At the EAM (force field) level, Mg2Zr2Ti [I4/mmm] shows a c$_{44}$ of 46.90 GPa, an isotropic Poisson ratio (VRH) of 0.336, a longitudinal wave speed c$_L$ in a polycrystal of 5.289 km/s, a polycrystalline transverse sound velocity of 2.631 km/s and an elastic-constant Debye temperature T$_D$ of 317.5 K.
According to MACE-MPA-0 (machine-learned potential), NaCdPS$_4$ [I$\bar{4}$, tetragonal] has a c$_{44}$ of 6.39 GPa, an isotropic Poisson ratio (VRH) of 0.393, a longitudinal wave speed c$_L$ in a polycrystal of 3.471 km/s, a polycrystalline transverse sound velocity of 1.457 km/s and an elastic-constant Debye temperature T$_D$ of 163.7 K.
At the PET-OMat-S (machine-learned potential) level, V$_2$MoGe$_2$ [P4/mbm, tetragonal] shows a c$_{44}$ of 91.74 GPa, an isotropic Poisson ratio (VRH) of 0.325, a longitudinal wave speed c$_L$ in a polycrystal of 5.824 km/s, a polycrystalline transverse sound velocity of 2.965 km/s and an elastic-constant Debye temperature T$_D$ of 404.5 K.
At the SOGGA level, PtPd2Ag3 [P-3m1] shows a c$_{44}$ of 44.93 GPa and an isotropic Poisson ratio (VRH) of 0.362.
According to PET-OMAD-S+D3(BJ) (machine-learned potential), Sc$_4$Rh$_5$In [P4/mmm, tetragonal] has a c$_{44}$ of 73.27 GPa, an isotropic Poisson ratio (VRH) of 0.335, a longitudinal wave speed c$_L$ in a polycrystal of 5.234 km/s, a polycrystalline transverse sound velocity of 2.609 km/s and an elastic-constant Debye temperature T$_D$ of 349.5 K.
According to PBEsol, Rb3K2LiBi2 [R-3m] has a c$_{44}$ of 2.54 GPa and an isotropic Poisson ratio (VRH) of 0.297.
At the PBEsol level, BeHg$_3$Te$_4$ [I$\bar{4}$2m, tetragonal] shows a c$_{44}$ of 25.14 GPa, an isotropic Poisson ratio (VRH) of 0.325, a longitudinal wave speed c$_L$ in a polycrystal of 3.048 km/s, a polycrystalline transverse sound velocity of 1.552 km/s and an elastic-constant Debye temperature T$_D$ of 165.1 K.
According to PET-OMat-S (machine-learned potential), Pt$_3$PdNi$_4$ [P4mm, tetragonal] has a c$_{44}$ of 107.4 GPa and an isotropic Poisson ratio (VRH) of 0.330.